Q: What does r2SCAN+rVV10 give for Cu2GeTe3(010) covered by Ta2Te3(20-1)?
A: The work of separation is 0.24 J/m², the shortest distance across is 2.83 Å and the contact potential is 0.18 eV.